First-principles data

With r2SCAN+rVV10 on rescaled rev-vdW-DF2 geometries, we obtain for Cu substituting for one Al atom in the top layer of Al/Rh-terminated RhAl(110) (remark: the same calculation in rev-vdW-DF2 missed its lab check on pure metals) a substitution energy (Cu taken from solid Cu, Al returned to solid Al) of 2.06 eV and a segregation energy (from the like site 4.3 Å deep, negative if this site is favored) of 0.09 eV.
With r2SCAN+rVV10 on rescaled rev-vdW-DF2 geometries, we obtain for the S_Cu defect 2.1 Å below the Cu(111) surface (remark: the same calculation in rev-vdW-DF2 missed its lab check on pure metals) a substitution energy (S taken from gaseous H2S minus H2, Cu returned to solid Cu) of 0.66 eV and a segregation energy (from the like site 4.1 Å deep, negative if this site is favored) of -0.06 eV.
Calculations on Al/Ni-terminated NiAl(110) with one Ni atom 4.2 Å below the surface replaced by In with rev-vdW-DF2 (remark: this method missed its lab check on pure metals) yield a substitution energy (In taken from gaseous InH3 minus 3/2 H2, Ni returned to ferromagnetic solid Ni) of 1.14 eV.
With BEEF-vdW on rescaled rev-vdW-DF2 geometries, we obtain for one fluorine atom incorporated on the titanium sublattice of C54-type TiSi2 at 4.7 Å below the silicon-terminated (111) face (axes a < b < c, F relaxes off the site) (remark: the same calculation in rev-vdW-DF2 missed its lab check on pure metals; the clean surface is partly reconstructed) a substitution energy (F taken from gaseous HF minus ½ H2, Ti returned to solid Ti) of 4.59 eV.
With BEEF-vdW on rescaled rev-vdW-DF2 geometries, we obtain for the Br_Ru defect 0.3 Å below the Ru(10-11) surface (Br relaxes off the site) (remark: the same calculation in rev-vdW-DF2 missed its lab check on pure metals) a substitution energy (Br taken from gaseous HBr minus ½ H2, Ru returned to solid Ru) of -0.67 eV and a segregation energy (from the like site 4.4 Å deep, negative if this site is favored) of -4.99 eV.
With BEEF-vdW on rescaled rev-vdW-DF2 geometries, we obtain for the S_Al defect 2.7 Å beneath the Al-terminated (110) surface of γ-TiAl (indices of the four-atom cell) (remark: the same calculation in rev-vdW-DF2 missed its lab check on pure metals) a substitution energy (S taken from gaseous H2S minus H2, Al returned to solid Al) of 0.63 eV and a segregation energy (from the like site 5.5 Å deep, negative if this site is favored) of 0.10 eV.
Calculations on the Ga_Mo defect 5.2 Å below the Mo(111) surface with RPBE on rescaled rev-vdW-DF2 geometries (remark: the same calculation in rev-vdW-DF2 missed its lab check on pure metals) yield a substitution energy (Ga taken from gaseous GaH3 minus 3/2 H2, Mo returned to solid Mo) of -0.79 eV.
With rev-vdW-DF2, we obtain for In_Si in PtSi(011) (Si termination, depth 1.9 Å) (axes b < a < c) (remark: this method missed its lab check on pure metals) a substitution energy (In taken from gaseous InH3 minus 3/2 H2, Si returned to solid Si) of -1.22 eV and a segregation energy (from the like site 5.1 Å deep, negative if this site is favored) of 0.23 eV.
With BEEF-vdW on rescaled rev-vdW-DF2 geometries, we obtain for Cl in place of one Si atom 2.5 Å below the Ni/Si-terminated NiSi(111) surface (axes b < a < c) (remark: the same calculation in rev-vdW-DF2 missed its lab check on pure metals) a substitution energy (Cl taken from gaseous HCl minus ½ H2, Si returned to solid Si) of 3.20 eV and a segregation energy (from the like site 4.9 Å deep, negative if this site is favored) of 0.06 eV.
With r2SCAN+rVV10 on rescaled rev-vdW-DF2 geometries, we obtain for Al in place of one Si atom 6.1 Å below the Si-terminated CoSi2(111) surface (remark: the same calculation in rev-vdW-DF2 missed its lab check on pure metals; the thin clean slab is slightly more stable with its upper planes slid) a substitution energy (Al taken from solid Al, Si returned to solid Si) of 0.25 eV.
With RPBE on rescaled rev-vdW-DF2 geometries, we obtain for Cu_Al in Al3Ta(110) (Al termination, depth 5.3 Å) (remark: the same calculation in rev-vdW-DF2 missed its lab check on pure metals) a substitution energy (Cu taken from solid Cu, Al returned to solid Al) of 0.47 eV.
With RPBE on rescaled rev-vdW-DF2 geometries, we obtain for Cl substituting for one Si atom at a depth of 1.4 Å in Si-terminated RhSi(011) (MnP structure) (axes b < a < c) (remark: the same calculation in rev-vdW-DF2 missed its lab check on pure metals; metastable, as the impurity lies over 1 eV lower away from the site) a substitution energy (Cl taken from gaseous HCl minus ½ H2, Si returned to solid Si) of 3.65 eV and a segregation energy (from the like site 4.2 Å deep, negative if this site is favored) of -0.32 eV.
With RPBE on rescaled rev-vdW-DF2 geometries, we obtain for S_Si in Mo3Si(110) (Si termination, depth 3.2 Å) (remark: the same calculation in rev-vdW-DF2 missed its lab check on pure metals) a substitution energy (S taken from gaseous H2S minus H2, Si returned to solid Si) of 2.81 eV.
Calculations on B_Si in NbSi2(10-12) (Si termination, depth 1.9 Å) with RPBE on rescaled rev-vdW-DF2 geometries (remark: the same calculation in rev-vdW-DF2 missed its lab check on pure metals) yield a substitution energy (B taken from gaseous BH3 minus 3/2 H2, Si returned to solid Si) of 0.56 eV and a segregation energy (from the like site 4.1 Å deep, negative if this site is favored) of -0.29 eV.
Calculations on the As_Rh defect 4.3 Å below the Rh(111) surface with rev-vdW-DF2 (remark: this method missed its lab check on pure metals) yield a substitution energy (As taken from gaseous AsH3 minus 3/2 H2, Rh returned to solid Rh) of -0.78 eV.
Calculations on the Si-terminated (112) slab of tetragonal MoSi2 with Mo substituted at one Si site 0.5 Å below the surface with RPBE on rescaled rev-vdW-DF2 geometries (remark: the same calculation in rev-vdW-DF2 missed its lab check on pure metals; metastable, as a structure with a displaced host atom lies lower) yield a substitution energy (Mo taken from solid Mo, Si returned to solid Si) of 1.65 eV and a segregation energy (from the like site 4.4 Å deep, negative if this site is favored) of -0.53 eV.
With RPBE on rescaled rev-vdW-DF2 geometries, we obtain for Zn substituting for one Al atom in the top layer of Al/Ir-terminated IrAl(110) (remark: the same calculation in rev-vdW-DF2 missed its lab check on pure metals) a substitution energy (Zn taken from solid Zn, Al returned to solid Al) of 1.06 eV and a segregation energy (from the like site 4.4 Å deep, negative if this site is favored) of -0.30 eV.
Calculations on Al/Co-terminated CoAl(110) with one Co atom 0.2 Å below the surface replaced by Sb (Sb relaxes off the site) with rev-vdW-DF2 (remark: this method missed its lab check on pure metals) yield a substitution energy (Sb taken from gaseous SbH3 minus 3/2 H2, Co returned to ferromagnetic solid Co) of -1.61 eV and a segregation energy (from the like site 4.1 Å deep, negative if this site is favored) of -4.70 eV.
Calculations on a ferromagnetic Co(0001) slab with one Sb-for-Co substitution 4.0 Å below the surface with RPBE on rescaled rev-vdW-DF2 geometries (remark: the same calculation in rev-vdW-DF2 missed its lab check on pure metals) yield a substitution energy (Sb taken from gaseous SbH3 minus 3/2 H2, Co returned to ferromagnetic solid Co) of -0.23 eV.
Calculations on a substitutional B atom in the top layer of W(100) (B relaxes off the site) with RPBE on rescaled rev-vdW-DF2 geometries (remark: the same calculation in rev-vdW-DF2 missed its lab check on pure metals) yield a substitution energy (B taken from gaseous BH3 minus 3/2 H2, W returned to solid W) of -1.47 eV and a segregation energy (from the like site 4.6 Å deep, negative if this site is favored) of -3.57 eV.
With r2SCAN+rVV10 on rescaled rev-vdW-DF2 geometries, we obtain for one Zr atom filling a single Al vacancy in the top atomic layer of the Al-terminated (100) facet of RuAl (remark: the same calculation in rev-vdW-DF2 missed its lab check on pure metals) a substitution energy (Zr taken from solid Zr, Al returned to solid Al) of -0.05 eV and a segregation energy (from the like site 5.8 Å deep, negative if this site is favored) of 0.02 eV.
With r2SCAN+rVV10 on rescaled rev-vdW-DF2 geometries, we obtain for the Hf_Ir defect 3.8 Å below the Ir(100) surface (remark: the same calculation in rev-vdW-DF2 missed its lab check on pure metals; the real surface reconstructs, unlike this one) a substitution energy (Hf taken from solid Hf, Ir returned to solid Ir) of -2.43 eV.
Calculations on Mo_Si in TaSi2(10-12) (Si termination, depth 1.9 Å) with BEEF-vdW on rescaled rev-vdW-DF2 geometries (remark: the same calculation in rev-vdW-DF2 missed its lab check on pure metals) yield a substitution energy (Mo taken from solid Mo, Si returned to solid Si) of 1.82 eV and a segregation energy (from the like site 4.2 Å deep, negative if this site is favored) of -0.29 eV.
With RPBE on rescaled rev-vdW-DF2 geometries, we obtain for one F atom filling a single Al vacancy in the top atomic layer of the Al-terminated (110) facet of Al3Ti (F relaxes off the site) (remark: the same calculation in rev-vdW-DF2 missed its lab check on pure metals) a substitution energy (F taken from gaseous HF minus ½ H2, Al returned to solid Al) of -0.31 eV and a segregation energy (from the like site 5.4 Å deep, negative if this site is favored) of -2.73 eV.
With RPBE on rescaled rev-vdW-DF2 geometries, we obtain for the W_Si defect at a site 2.1 Å beneath the Ru/Si-terminated (110) surface of CsCl-structured RuSi (remark: the same calculation in rev-vdW-DF2 missed its lab check on pure metals) a substitution energy (W taken from solid W, Si returned to solid Si) of 1.53 eV and a segregation energy (from the like site 4.2 Å deep, negative if this site is favored) of -0.55 eV.
Calculations on substitutional C at the Al site 4.9 Å below the Al/Sc-terminated Al3Sc(111) surface (C relaxes off the site) with BEEF-vdW on rescaled rev-vdW-DF2 geometries (remark: the same calculation in rev-vdW-DF2 missed its lab check on pure metals) yield a substitution energy (C taken from gaseous CH4 minus 2 H2, Al returned to solid Al) of 3.50 eV.
Calculations on substitutional Mo at the Co site 0.1 Å below the Co/Si-terminated CoSi(100) surface with rev-vdW-DF2 (remark: this method missed its lab check on pure metals; the clean slab may be magnetic) yield a substitution energy (Mo taken from solid Mo, Co returned to ferromagnetic solid Co) of 1.30 eV.
Calculations on Si on Ta's site in amorphous Ta75Si25 (mean over sites) with RPBE on r2SCAN geometries (remark: not checked against measurements; a learned potential made the glass) yield a substitution energy (against bulk Si and bulk Ta) of -0.02 eV.
Calculations on one Hf atom filling a single Si vacancy in the top atomic layer of the Si-terminated (011) facet of IrSi (axes b < a < c) with BEEF-vdW on rescaled rev-vdW-DF2 geometries (remark: the same calculation in rev-vdW-DF2 missed its lab check on pure metals) yield a substitution energy (Hf taken from solid Hf, Si returned to solid Si) of 0.03 eV.
Calculations on F_Si in NiSi2(111) (Si termination, depth 4.6 Å) (F relaxes off the site) with BEEF-vdW on rescaled rev-vdW-DF2 geometries (remark: the same calculation in rev-vdW-DF2 missed its lab check on pure metals) yield a substitution energy (F taken from gaseous HF minus ½ H2, Si returned to solid Si) of 1.69 eV.
With RPBE on rescaled rev-vdW-DF2 geometries, we obtain for the Ru_Al defect in the first atomic plane of the Al-terminated (001) facet of θ-CuAl2 (Ru relaxes off the site) (remark: the same calculation in rev-vdW-DF2 missed its lab check on pure metals; run without spin, though it may be magnetic) a substitution energy (Ru taken from solid Ru, Al returned to solid Al) of -0.06 eV and a segregation energy (from the like site 4.7 Å deep, negative if this site is favored) of 0.09 eV.